First-principles data

the 180° domain wall on (110) in polar orthorhombic (Pca21) HfO2, with the tetragonal pattern reversed and the polar layers shifted by half a cell
functional: LDA on r2SCAN+rVV10 geometries
remark: not checked against measurements
wall energy: 778.5 mJ/m²
barrier for the whole wall to move one step (with oxygen staying in its cation tetrahedron): 143.0 mJ/m²

180° ferroelectric domain wall parallel to (010) in the polar orthorhombic (Pca2_1) phase of ZrO2, with the tetragonal pattern reversed and the polar layers in register, which is locally Pbca
functional: GGA-PBEsol
remark: not checked against measurements
wall energy: -16.9 mJ/m²
barrier for the whole wall to move one step (with oxygen crossing the cation plane): 186.5 mJ/m²
change in polarization across the wall (with oxygen crossing the cation plane): 132.6 μC/cm²